Task: estimate the r2SCAN+D3(BJ) result for neutral oxygen at an interstitial site in ZrSSe (P6_3mc) (24-atom cell, μi = μi(pure element)).
Answer: defect formation energy -1.21 eV

Q: What does rev-vdW-DF2 give for Ti5Al2C3 (R-3m)?
A: The DOS within ~0.4 eV of EF is 0.359 states/eV per atom.

Task: estimate the r2SCAN+rVV10 result for the (010) surface of Ti6CoCu5 (Cmm2) (6.5 Å film).
Answer: surface energy per unit area 2.06 J/m^2

Q: What does GGA-PBEsol give for the (100) surface of NbPd2 (I4/mmm) (8.4 Å film)?
A: The electron work function is 4.50 eV.